First-principles data

When a Ti atom (in Cl3Ti; bonded to 3 Cl, and to O of the surface) of the adsorbed product of the step O-H* + TiCl4 → O-TiCl3* + HCl on GaAs(110), with one OH on each top Ga and one H on each top As (coverage 0.74 per nm²) is calculated with PBEsol ΔSCF on r²SCAN+rVV10 geometries (remark: not checked against measurements; the surface is metastable, as it has a lower form; the product may have lower forms; less sure, as electrons probably drifted into a level that the hole pulls down; less sure for a transition metal in a compound), the XPS chemical shift of Ti 2p3/2 vs. Ti bonded to 4 Cl in TiCl4(g) is -2.81 eV.
When a Ga atom (bonded to 4 O at 1.80 to 1.91 Å) (the lower in coupling of 2 such) in a-InGaZnO (In:Ga:Zn = 2:3:1) (quenched sample no. 4, free of defects) is calculated with r²SCAN with semicore states (remark: such values missed their lab check; a learned potential made the glass), the gallium-71 quadrupolar coupling C_Q is -18.1 MHz.
We ran r²SCAN+rVV10 on the etch step (*Si)2(*SiCl)SiCl + H(g) → (*Si)(*SiCl)SiHCl + *Si• (H• breaking the Si-Si back bond) on silicon (100)-(2×1) with a single chlorine on each dimer atom (surface unit cell of 1.18 nm²) (remark: the saddle may be that of another motion) and found that its difference in zero-point energy between the transition state and the adsorbed state (TS minus adsorbed) is 0.01 eV and its ZPE correction to E_TS (referenced to separated reactants) is 0.03 eV.
We ran r²SCAN with a full core hole on an O atom (of a hydroxyl; neighbours Ga at 1.98 Å (which has 4 O), In at 2.24 Å (5 O), In at 2.31 Å (6 O); H at 1.031 Å; 1.03 Å from the defect) at interstitial H (charge +1; as a hydroxyl; nearest metals In at 2.6 Å, In at 2.7 Å, Ga at 2.7 Å, In at 2.8 Å and In at 3.0 Å) in a-InGaZnO (In:Ga:Zn = 2:1:2) (remark: such values missed their lab check; a learned potential made the glass) and found that its shift in the O K-edge absorption threshold with respect to the same atom without the defect is 1.42 eV and its shift in the center of gravity of the O K-edge absorption relative to the same atom without the defect is 1.12 eV.
When an O-vacancy–N complex near the SiO2/Si0.75Ge0.25(001) interface (Si0.75Ge0.25 strained to Si) (distance from interface 1 into the Si0.75Ge0.25: 0.3 Å) is calculated with HISS (remark: one site in one model; not checked against measurements), the binding energy with respect to atomic N (positive = exothermic binding), q = 0 → 0 is 5.52 eV, the nitrogen binding energy referenced to the isolated atom (Fermi energy at the center of the Si0.75Ge0.25 bandgap, positive if favorable) is 5.83 eV and the nitrogen binding energy referenced to the isolated atom in the n-type limit (Fermi energy at the CBM of Si0.75Ge0.25, positive if favorable) is 6.42 eV.
When aqueous [WO2(C2HO4)2(C2H2O4)(H2O)] (distorted octahedral, singlet, ligand bound by 3 carboxyl O, protonated at carboxyl O ×4; ligand, in any protonation state: oxalate) is calculated with ωB97M-V/SMD//B3LYP-D4 with no outer waters, the HOMO eigenvalue is -10.830 eV, the energy of the lowest unoccupied molecular orbital (which may be diffuse) is -0.550 eV, the continuum solvation energy is -185.9 kJ mol⁻¹ and the total dipole moment is 7.84 D.
We ran DFT (PBEsol) on the band of the rock of CH3 bonded to Si (mixed with the antisymmetric Si-C stretch of CH3 bonded to Si; the 2nd highest in wavenumber of 3 such; 2 modes per cell) at the reacting site after the step SiHMe3 → SiMe3* + H* on bare Ir(111) surface (1.0 nm² supercell) (remark: such values missed their lab check in r2SCAN+rVV10; the product may have lower forms) and found that its intensity-weighted mean harmonic frequency is 705 cm-1.
When magnesium in place of an tantalum atom in amorphous Ta50N32O18 (site average) is calculated with PBEsol on r²SCAN geometries (remark: not checked against measurements; a learned potential made the glass; sites were chosen for an easy hop of the host's atom), the attractive interaction energy with a neighbouring Ta vacancy (negative if repulsive) is 0.04 eV and the Q − Q_self for the vacancy hop, with Ta as the self-diffusing atom (barrier difference less binding) is -1.12 eV.
When polar orthorhombic (Pca21) HfO2 with Sc on 6.25% of the cation sites and H on 3.12% of the anion sites (stress-free, one quasi-random Hf30Sc2O62H2 cell, single domain, axis 1 the long one and 3 along the polarization as counted from fluorite) is calculated with DFT-LDA (remark: not checked against measurements), the piezoelectric tensor component e33 is -1.34 C m⁻², the piezoelectric tensor component e31 is -1.18 C m⁻², the piezoelectric tensor component e32 is -1.32 C m⁻², the piezoelectric tensor component e15 is -0.16 C m⁻² and the piezoelectric tensor component e24 is 0.62 C m⁻².
When an extra V atom in amorphous TaB2 (relaxed from the largest voids, mean over sites) is calculated with RPBE on r²SCAN geometries (remark: the same calculation in r2SCAN missed its lab check; a learned potential made the glass; single hops understate the barrier to diffusion), the lowest hopping barrier (single jump) is 2.95 eV and the dissolution energy at the saddle point of the lowest-barrier hop, relative to bulk V is 2.26 eV.
We ran PBEsol on HSE06 geometries on Pd at the Sn position in rutile SnO2 (+1 charge state, S = 1/2, near-C2v symmetry) and found that its summed spin population Σρ(O) is 0.78 electrons, its summed spin population Σρ(Pd) is 0.24 electrons and its summed spin population Σρ(Sn) is -0.02 electrons.
When Sb at the Al position in ScAl (space group Pm-3m) is calculated with r2SCAN meta-GGA (remark: not checked against measurements), the dissolution energy of Sb with elemental bulk Sb and Al as reference states is 0.30 eV.
We ran HISS on nitrogen substituting for oxygen near the interface of amorphous HfO2 on amorphous InGa3Zn2O8 (site with 2 Hf and 1 In neighbors in amorphous InGa3Zn2O8, 0.1 Å away from interface 1) (remark: one site in one model; shallow levels aren't counted; includes a wider rearrangement of the stack; a more oxidized form may be more stable) and found that its equilibrium charge state for E_F = E_VBM of a-InGa3Zn2O8 is 5 e and its most stable charge state when E_F lies at the CBM of a-InGa3Zn2O8 is -1 e.
When beryllium-doped Hf0.5Zr0.5O2 in the polar Pca2_1 phase, Be on 3.12% of cation sites with compensating V_O on 1.56% of O sites ((111) epitaxial film, 0% biaxial strain, alloy modeled by one Zr16Hf15BeO63 SQS, polarization reversal of 32 formula units along the lowest path found without constraints) is calculated with DFT-LDA (remark: not checked against measurements), the polarization switching barrier is 25.6 meV per formula unit.
When a Cl atom (bonded to Mo; 4.0 Å above the adsorbate-free surface's top heavy atom) of intact adsorbed MoOCl4 on bare m-HfO2(-111) surface (surface coverage 0.76 nm⁻²) is calculated with r²SCAN on r²SCAN+rVV10 geometries, the ground-state QTAIM charge of Cl is -0.43 e.
We ran r2SCAN meta-GGA on an O atom (bonded to 3 Ga; 3.57 Å from the defect) at interstitial H (charge -1; as a hydroxyl; nearest metals Ga at 2.4 Å, Ga at 2.5 Å, Ga at 2.8 Å, Ga at 3.0 Å and Ga at 3.0 Å) in amorphous-phase Ga2O3 (remark: not checked against measurements; a learned potential made the glass; metals trap two of the electrons; includes a lasting rearrangement of the glass; without the cell's charged background, about 0.2 eV higher per unit of positive charge; with the core hole its sign may differ) and found that its initial-state O 1s core-level shift (CLS) from the mean O binding energy in the defect-free film is -0.44 eV and its ΔE_B(O 1s, initial state) with respect to the same site in the defect-free cell is -0.44 eV.